First-principles data

Compound & Space group & Method & Result \\
\hline
Ba2 Rh5 Sn4 & Fmmm, No. 69 & r2SCAN & mean Ba Bader volume 26.4 Å³; mean Rh Bader volume 22.7 Å³; mean Sn Bader volume 21.6 Å³ \\
Ba3Al2Ge3 & Cmcm & r2SCAN & plasma frequency ωp 1.38 eV; Fermi-surface rms average of vF 3.40 ×10⁵ m/s; ρλ 92.1 ×10⁻¹⁶ Ω m²; lowest Drude plasma frequency 0.94 eV; largest principal value of ωp 1.94 eV; resistivity scaling figure of merit ρλ for the best axis 48.3 ×10⁻¹⁶ Ω m² \\